DFT results

HSE06 hybrid DFT run on A-La2O3, Cu replacing La, charge +1, spin 1/2, about C1 symmetry, nucleus: La with 7 O at 2.33 to 2.78 Å, 2.78 Å from the atom with the most spin (remark: a lower, rearranged state exists; the isotropic part lacks core polarization) finished: principal ¹³⁹La hyperfine value (smallest in size) = -10.7 MHz, principal ¹³⁹La hyperfine value (middle in size) = -11.9 MHz, principal ¹³⁹La hyperfine value (largest in size) = -14.4 MHz